Calculated properties

Crystal; System; Theory; Remark; Core-level Hf 4f7/2 binding energy (from the vacuum level of the adsorbate-free surface, calibrated to one measured line) [eV]
am-HfO2 with a surface F concentration of 6.7 at./nm²; "surface Hf atom (bonded to 5 O and F, and to Cl of the adsorbate; 3.3 Å below the adsorbate-free surface's top heavy atom) beside intact adsorbed AlMe2Cl, θ = 0.84 nm⁻²"; HSE06 ΔSCF on r2SCAN+rVV10 geometries; "its lab check passed, but had no case like this; one small patch, and a learned potential made the glass; the surface is metastable, as it has a lower form; its calibration, in a metal, may not carry over; less sure for a transition metal in a compound"; 22.74